First-principles data

formula & space group & case & theory & valence band maximum below the vacuum level [eV] \\
\hline
Ag$_{2}$GePbS$_{4}$ (100) surface & #40 & - & r2SCAN meta-GGA & 5.08 \\
spiroffite (Mn$_{2}$O$_{8}$Te$_{3}$) & - & (110) surface plane & r²SCAN+U & 5.40 \\
ordered Mg$_{0.75}$Zn$_{0.25}$S (010) surface & #31 & - & r2SCAN meta-GGA & 6.63 \\
ordered In$_{0.5}$Al$_{0.5}$Sb (112) surface & #115 & - & r²SCAN+rVV10 & 4.96 \\